Simulation summary

Calculations on an In atom (neighbours O at 2.04, 2.08, 2.15, 2.19 and 2.28 Å; nearest metal Ga at 2.93 Å; 3.85 Å from the defect) at interstitial H (charge 0; as H on metal; nearest metals Zn at 1.8 Å, Ga at 2.3 Å, Zn at 2.4 Å, Ga at 2.5 Å and Ga at 3.3 Å) in amorphous InGaZnO4 quenched at 270 K/ps with LAK on r2SCAN geometries (remark: a learned potential made the glass; the structure isn't a minimum in HSE06; the isotropic part lacks core polarization; this form is never the stable one in HSE06) yield an isotropic part of the ¹¹⁵In hyperfine tensor of 21.9 MHz, a smallest-magnitude principal value of the ¹¹⁵In hyperfine tensor of 20.7 MHz, a ¹¹⁵In HFCC (intermediate-magnitude principal component) of 21.2 MHz and an A_max(¹¹⁵In) (hyperfine principal value of largest magnitude) of 23.6 MHz.